r²SCAN run on Zr3Cu2Zn (space group Fd-3m), (111) face finished: specific surface energy = 1.82 J m⁻²
r²SCAN run on Cd4Zn11CrSe16 (space group I222), (101) face finished: specific surface energy = 0.39 J m⁻²
r²SCAN run on La5In2 (space group C2/c), (31-2) surface finished: specific surface energy = 0.83 J m⁻²
r²SCAN run on LaCuSbO (space group P4/nmm), (103) face finished: specific surface energy = 0.72 J m⁻²
GGA-PBEsol run on Sr3PbZr4(AsO4)8 (space group C2), (10-1) surface finished: specific surface energy = 0.51 J m⁻²
r²SCAN run on LiSr2Ga7 (space group C222), (131) face finished: specific surface energy = 0.82 J m⁻²
r²SCAN run on Zr8O2N3 (space group C2/m), (20-1) surface finished: specific surface energy = 1.92 J m⁻²
r²SCAN run on Ta2Ni3Ge (space group P63/mmc), (10-13) surface finished: specific surface energy = 2.52 J m⁻²
r²SCAN run on LiSr4Si4N8F (space group P4nc), (110) surface finished: specific surface energy = 1.47 J m⁻²
r²SCAN run on ZrAgZn (space group P63/mmc), (10-12) surface finished: specific surface energy = 1.45 J m⁻²
r²SCAN run on Ag2C3Se3 (space group P-1), (121) face finished: specific surface energy = 0.27 J m⁻²
r²SCAN run on Y4C5 (space group P2/m), (102) face finished: specific surface energy = 1.34 J m⁻²
r²SCAN run on V3GaC2 (space group P63/mmc), (10-11) surface finished: specific surface energy = 2.23 J m⁻²
r²SCAN run on LaCu3Ru4O12 (space group Im-3), (211) face finished: specific surface energy = 1.52 J m⁻²
r2SCAN+rVV10 run on NaZn2F5 (space group Cmcm), (001) surface finished: specific surface energy = 0.62 J m⁻²
r2SCAN+rVV10 run on Au3Pb2 (space group Fdd2), (131) surface finished: specific surface energy = 0.81 J m⁻²
r²SCAN run on rutile RuO2, (210) face finished: specific surface energy = 1.60 J m⁻²
r²SCAN run on Li3TaO4 (space group P2/c), (110) surface finished: specific surface energy = 0.97 J m⁻²
r²SCAN run on Th4Si3S (space group I4/mmm), (001) surface finished: specific surface energy = 0.96 J m⁻²
r²SCAN run on Ba2Cu2S3 (space group C2/m), (310) surface finished: specific surface energy = 0.33 J m⁻²
r2SCAN+rVV10 run on Mg2SnSiAs4 (space group I-4), (100) face finished: specific surface energy = 0.97 J m⁻²
r²SCAN run on Tl24CdZn7Cl40 (space group I-4m2), (112) surface finished: specific surface energy = 0.16 J m⁻²
r²SCAN run on Ni6GeSi (space group P4/mmm), (111) face, NM calculation finished: specific surface energy = 2.23 J m⁻²
r2SCAN+rVV10 run on BiSbO4 (space group P2_1/c), (100) face finished: specific surface energy = 0.66 J m⁻²
r²SCAN run on W11Al4 (space group P-1), (100) face finished: specific surface energy = 2.84 J m⁻²
r²SCAN run on Sr5Bi2O2 (space group P4/mmm), (101) face finished: specific surface energy = 0.63 J m⁻²
GGA-PBEsol run on chalcopyrite AgGaS2 (space group I-42d), (211) face finished: specific surface energy = 0.53 J m⁻²
r²SCAN run on Co2AlSi2 (space group P-3m1), (01-11) surface, no spin finished: specific surface energy = 1.82 J m⁻²
r²SCAN run on Sr2ReN3 (space group Cmce), (100) face finished: specific surface energy = 0.42 J m⁻²
r2SCAN+rVV10 run on ScAuSi (space group P-6m2), (20-23) surface finished: specific surface energy = 1.74 J m⁻²
r2SCAN+rVV10 run on La4O4S3 (space group Amm2), (101) face finished: specific surface energy = 0.91 J m⁻²
GGA-PBEsol run on NbAs (space group I4_1md), (107) face finished: specific surface energy = 2.24 J m⁻²